DFT results

- C16 Zr2Fe (101) surface, 8.3 Å thick film: GGA-PBEsol surface energy σ 2.0 J/m^2
- 4H-gold (0001) surface, 12.0 Å thick film: MACE-MPA-0 (machine-learned potential) surface energy σ 0.7 J/m^2 [experiment: Au (Fm-3m): mean surface energy = 1.41 J/m² (at melting point, in vacuum, zero creep)]